First-principles data

H-terminated Si(001)-(2×1), reaction AsH3(g) + H* → AsH2* + H2(g) (exchange with a surface group; the two bonds swap partners) at a surface Ge atom next to Si, A = 2.36 nm² per surface cell by transition-state theory on r2SCAN+rVV10 (remark: not checked against measurements) => decadic logarithm of the rate per available site in 1/s, from the gas phase over the barrier, at 1 Torr and 400 °C -9.8, decadic logarithm of the rate per available site in 1/s, from the gas phase over the barrier, at 1 Torr and 600 °C -6.7, decadic logarithm of the rate per available site in 1/s, from the gas phase over the barrier, at 1 Torr and 800 °C -4.8, decadic logarithm of the rate per available site in 1/s, from the gas phase over the barrier, at 1 Torr and 1000 °C -3.4
Si(110) surface with each topmost Si atom bonded to one H atom, etch step (*Si)(*SiH)2SiH + HBr(g) → (*Si)(*SiH)SiHBr + *SiH2 (HBr breaking the Si-Si chain bond), simulation cell of 1.25 nm² by transition-state theory on r2SCAN+rVV10 (remark: this method missed its lab check on barriers) => log base 10 of the number of barrier crossings per second per open site from the gas at 25 °C and 1 Torr -21.5, log base 10 of the number of barrier crossings per second per open site from the gas at 250 °C and 1 Torr -10.9, log base 10 of the number of barrier crossings per second per open site from the gas at 600 °C and 1 Torr -5.1, log10 k (k in s⁻¹, reaction from the adsorbed state, 25 °C) -14.3
adsorbate-free ZrN(100), etch step *NH + HCl(g) → Cl (on 1 Zr) + *NH-H (HCl splitting its H-Cl bond; once the site has reacted with 1 HCl), surface area of 1.36 nm² per cell by transition-state theory on rev-vdW-DF2//r2SCAN+rVV10 (remark: not checked against measurements; a barrierless path may exist) => log10 of the rate in s⁻¹ at which a free site reacts over the barrier with the gas at 1 Torr, 600 °C 4.4, log10 of the surface reaction rate constant in s⁻¹ at 25 °C, from the adsorbed state 6.5, log10 of the surface reaction rate constant in s⁻¹ at 250 °C, from the adsorbed state 9.4, log10 of the surface reaction rate constant in s⁻¹ at 600 °C, from the adsorbed state 10.9
amorphous SiO2 with 4.1 OH per nm², etch step (*O)3SiF + FNO(g) → (*O)2SiF2 + *ONO (FNO breaking the Si-O back bond), at the Si that starts bonded to F at 1.58, O at 1.60, O at 1.61 and O at 1.63 Å, whose 1.60 Å bond breaks, 1.45 nm² cell by transition-state theory on HSE06-D3(BJ)//r2SCAN+rVV10 with a CCSD(T) cluster correction (remark: r2SCAN+rVV10 missed its lab check on barriers; a lower path may exist; one patch of a glass that a learned potential made; one site of one small amorphous model; the reference surface relaxed to a lower form; the surface is metastable, as it has a lower form) => log base 10 of the number of barrier crossings per second per open site from the gas at 25 °C and 1 Torr -2.5, log base 10 of the number of barrier crossings per second per open site from the gas at 250 °C and 1 Torr -0.9, log base 10 of the number of barrier crossings per second per open site from the gas at 600 °C and 1 Torr 0.2, log10 k (k in s⁻¹, reaction from the adsorbed state, 25 °C) 1.7, log10 k (k in s⁻¹, reaction from the adsorbed state, 250 °C) 5.8, log10 k (k in s⁻¹, reaction from the adsorbed state, 600 °C) 7.9
clean Si(001)-(2×1) surface, reaction Si2H6(g) → Si2H5* + H* (dissociative adsorption; Si2H5 goes to the Ga atom and H to the Si atom) at the two atoms of one dimer (bare Si and bare Ga), A = 2.36 nm² per surface cell by transition-state theory on HSE06-D3(BJ)//r2SCAN+rVV10 (remark: r2SCAN+rVV10 missed its lab check on barriers; its electronic state is in doubt; one fragment hasn't reached its own site) => decadic logarithm of the rate per available site in 1/s, from the gas phase over the barrier, at 1 Torr and 400 °C 3.3, decadic logarithm of the rate per available site in 1/s, from the gas phase over the barrier, at 1 Torr and 600 °C 3.1, decadic logarithm of the rate per available site in 1/s, from the gas phase over the barrier, at 1 Torr and 800 °C 3.0, decadic logarithm of the rate per available site in 1/s, from the gas phase over the barrier, at 1 Torr and 1000 °C 3.0, log10 of the surface reaction rate constant in s⁻¹, starting from the adsorbed state, at 400 °C 8.4, log10 of the surface reaction rate constant in s⁻¹, starting from the adsorbed state, at 600 °C 9.2
β-Si3N4(0001) with 6.0 NH2 and 6.0 NH per nm², reaction N-H* + ZnEt2 → N-ZnEt* + C2H6 (first ligand exchange), 1.50 nm² cell by transition-state theory on ωB97M-V//r2SCAN+rVV10 with a CCSD(T) cluster correction (remark: r2SCAN+rVV10 missed its lab check on barriers) => decadic logarithm of the rate per available site in 1/s, from the gas phase over the barrier, at 1 Torr and 100 °C -6.9, decadic logarithm of the rate per available site in 1/s, from the gas phase over the barrier, at 1 Torr and 200 °C -5.4, decadic logarithm of the rate per available site in 1/s, from the gas phase over the barrier, at 1 Torr and 300 °C -4.3, decadic logarithm of the rate per available site in 1/s, from the gas phase over the barrier, at 1 Torr and 400 °C -3.6, log10 of the surface reaction rate constant in s⁻¹, starting from the adsorbed state, at 100 °C -4.8, log10 of the surface reaction rate constant in s⁻¹, starting from the adsorbed state, at 200 °C -1.1
clean (101) surface of anatase TiO2, etch step CF4(g) → CF3 (on 1 O) + F (on 1 Ti) (CF4 breaking its C-F bond), surface area of 1.16 nm² per cell by transition-state theory on ωB97M-V//r2SCAN+rVV10 (remark: not checked against measurements) => log10 of the rate in s⁻¹ at which a free site reacts over the barrier with the gas at 1 Torr, 25 °C -37.9, log10 of the rate in s⁻¹ at which a free site reacts over the barrier with the gas at 1 Torr, 250 °C -20.6, log10 of the rate in s⁻¹ at which a free site reacts over the barrier with the gas at 1 Torr, 600 °C -11.2, log10 of the surface reaction rate constant in s⁻¹ at 25 °C, from the adsorbed state -32.0, log10 of the surface reaction rate constant in s⁻¹ at 250 °C, from the adsorbed state -13.0, log10 of the surface reaction rate constant in s⁻¹ at 600 °C, from the adsorbed state -2.8
hydroxylated β-Ga2O3 substrate, (010) face, OH site density 5.8 nm^-2 (terminal) and 5.8 nm^-2 (bridging), reaction O-H* + SnBr4 → O-SnBr3* + HBr (first ligand exchange), A = 1.37 nm² per surface cell by transition-state theory on RPBE//r2SCAN+rVV10 (remark: r2SCAN+rVV10 missed its lab check on barriers; a higher saddle may lie on the way; a lower path may exist; the products lie above the transition state) => decadic logarithm of the rate per available site in 1/s, from the gas phase over the barrier, at 1 Torr and 200 °C -17.9, decadic logarithm of the rate per available site in 1/s, from the gas phase over the barrier, at 1 Torr and 300 °C -14.8, decadic logarithm of the rate per available site in 1/s, from the gas phase over the barrier, at 1 Torr and 400 °C -12.6
clean Ge(001)-(2×1) surface, reaction SiH3CH3(g) → SiH2CH3* + H* (dissociative adsorption) at neighbouring atoms of two dimers in one row (bare Ge and bare Ge), A = 2.56 nm² per surface cell by transition-state theory on r2SCAN+rVV10 (remark: this method missed its lab check on barriers) => decadic logarithm of the rate per available site in 1/s, from the gas phase over the barrier, at 1 Torr and 300 °C 0.6, decadic logarithm of the rate per available site in 1/s, from the gas phase over the barrier, at 1 Torr and 400 °C 0.8, decadic logarithm of the rate per available site in 1/s, from the gas phase over the barrier, at 1 Torr and 500 °C 1.0, log10 of the surface reaction rate constant in s⁻¹, starting from the adsorbed state, at 300 °C 7.1, log10 of the surface reaction rate constant in s⁻¹, starting from the adsorbed state, at 400 °C 7.8, log10 of the surface reaction rate constant in s⁻¹, starting from the adsorbed state, at 500 °C 8.4
H-terminated GaN(0001) apart from the reaction site, reaction Ga(CH3)3(g) + NH2* → NH(Ga(CH3)2)* + CH4(g) (exchange with a surface group; the two bonds swap partners) at a surface Ga atom, fractional H surface coverage 0.75, Ga-H at a neighbouring site, slab supercell with 1.05 nm² surface area per side by transition-state theory on HSE06-D3(BJ)//r2SCAN+rVV10 (remark: not checked against measurements; other bonds change too; the surface rearranged as it relaxed) => decadic logarithm of the rate per available site in 1/s, from the gas phase over the barrier, at 1 Torr and 700 °C -0.9, decadic logarithm of the rate per available site in 1/s, from the gas phase over the barrier, at 1 Torr and 900 °C -0.6, decadic logarithm of the rate per available site in 1/s, from the gas phase over the barrier, at 1 Torr and 1100 °C -0.5
clean Si0.75Ge0.25(001)-2×1, strained to the lattice of Si (−1.0%), reaction GeH4(g) → GeH3* + H* (dissociative adsorption; GeH3 goes to the Ge atom and H to the Si atom) at the two atoms of one dimer (bare Si and bare Ge), 2.36 nm² cell by transition-state theory on rev-vdW-DF2//r2SCAN+rVV10 (remark: r2SCAN+rVV10 missed its lab check on barriers; one random arrangement of the alloy; other bonds change too) => decadic logarithm of the rate per available site in 1/s, from the gas phase over the barrier, at 1 Torr and 400 °C 2.9, decadic logarithm of the rate per available site in 1/s, from the gas phase over the barrier, at 1 Torr and 600 °C 3.1, decadic logarithm of the rate per available site in 1/s, from the gas phase over the barrier, at 1 Torr and 800 °C 3.2, decadic logarithm of the rate per available site in 1/s, from the gas phase over the barrier, at 1 Torr and 1000 °C 3.3, log10 of the surface reaction rate constant in s⁻¹, starting from the adsorbed state, at 400 °C 9.8, log10 of the surface reaction rate constant in s⁻¹, starting from the adsorbed state, at 600 °C 10.5
fluorine-terminated m-ZrO2(-111) with a F surface density of 18.0 nm⁻², ligand transfer F* + Hacac → acac* + HF, which hands acac to a top Zr atom (originally bonded to 5 F and 3 O), surface area of 1.33 nm² per cell by transition-state theory on HSE06-D3(BJ)//r2SCAN+rVV10 (remark: r2SCAN+rVV10 missed its lab check on barriers; the barrier may be largely the molecule's release from another site; the products lie above the transition state; the starting site has a lower form; the surface is metastable, as it has a lower form) => log10 of the rate in s⁻¹ at which a free site reacts over the barrier with the gas at 1 Torr, 250 °C 1.1, log10 of the rate in s⁻¹ at which a free site reacts over the barrier with the gas at 1 Torr, 350 °C 0.8, log10 of the surface reaction rate constant in s⁻¹ at 150 °C, from the adsorbed state -0.1, log10 of the surface reaction rate constant in s⁻¹ at 250 °C, from the adsorbed state 2.2, log10 of the surface reaction rate constant in s⁻¹ at 350 °C, from the adsorbed state 3.8
clean α-MoO3(010), ligand transfer O* + MoF6 → O-MoF5* + F*, which hands F to a top Mo atom (originally bonded to 6 O), surface area of 1.29 nm² per cell by transition-state theory on ωB97M-V//r2SCAN+rVV10 (remark: not checked against measurements; a higher saddle may lie on the way; a lower path may exist; the slab may be too thin) => log10 of the rate in s⁻¹ at which a free site reacts over the barrier with the gas at 1 Torr, 150 °C -10.1, log10 of the rate in s⁻¹ at which a free site reacts over the barrier with the gas at 1 Torr, 250 °C -8.1, log10 of the rate in s⁻¹ at which a free site reacts over the barrier with the gas at 1 Torr, 350 °C -6.6, log10 of the surface reaction rate constant in s⁻¹ at 150 °C, from the adsorbed state -3.0, log10 of the surface reaction rate constant in s⁻¹ at 250 °C, from the adsorbed state -0.2, log10 of the surface reaction rate constant in s⁻¹ at 350 °C, from the adsorbed state 1.6
hydroxylated monoclinic-phase HfO2 (-111), OH site density 2.3 per nm² terminal plus 2.3 per nm² bridging, reaction O-SiMe2(NMe2)* + H2O → O-SiMe2(OH)* + HNMe2 (co-reactant's ligand exchange; following O-H* + SiMe2(NMe2)2 → O-SiMe2(NMe2)* + HNMe2; the grafted Si is bonded to one O of the surface), A = 1.31 nm² per surface cell by transition-state theory on r2SCAN+rVV10 (remark: this method missed its lab check on barriers; a higher saddle may lie on the way; the barrier may be largely the molecule's release from another site) => decadic logarithm of the rate per available site in 1/s, from the gas phase over the barrier, at 1 Torr and 300 °C -8.6, decadic logarithm of the rate per available site in 1/s, from the gas phase over the barrier, at 1 Torr and 400 °C -7.2, log10 of the surface reaction rate constant in s⁻¹, starting from the adsorbed state, at 100 °C -19.3, log10 of the surface reaction rate constant in s⁻¹, starting from the adsorbed state, at 200 °C -12.6, log10 of the surface reaction rate constant in s⁻¹, starting from the adsorbed state, at 300 °C -8.3, log10 of the surface reaction rate constant in s⁻¹, starting from the adsorbed state, at 400 °C -5.2
Mo(110), with half a layer of O in threefold hollows (2×1), etch step *Mo + *OH + HCl(g) → *Mo-Cl + H2O(g) (HCl turning OH into H2O; once the site has reacted with 1 HCl), 1.12 nm² cell by transition-state theory on RPBE//r2SCAN+rVV10 (remark: not checked against measurements) => log10 of the rate in s⁻¹ at which a free site reacts over the barrier with the gas at 1 Torr, 25 °C -4.1, log10 of the rate in s⁻¹ at which a free site reacts over the barrier with the gas at 1 Torr, 250 °C -0.9, log10 of the rate in s⁻¹ at which a free site reacts over the barrier with the gas at 1 Torr, 600 °C 0.9